Calculated properties

We ran DFT (PBE) on Mg16Fe12Hg (space group Cm) and found that its formation energy is 0.2 eV per atom.
We ran r2SCAN meta-GGA on wolframite-type NiWO$_4$ (+1.5% equibiaxial strain in (001), other strain components zero) and found that its total magnetic moment per atom is 0.3 μB/atom.